Computed values

LAK on r2SCAN geometries predicts that an In atom (bonded to 6 O; 3.57 Å from the defect) at interstitial H (charge -1; as H on metal; nearest metals Zn at 1.6 Å, Ga at 2.0 Å, Zn at 2.2 Å, Zn at 2.8 Å and Ga at 2.9 Å) in amorphous InGaZnO4 (cooled at 3 K/ps) (remark: such values missed their lab check, which had only other elements; a learned potential made the glass; usually not the lowest form at this charge) has a nuclear quadrupole interaction constant C_Q(¹¹⁵In) of 177 MHz.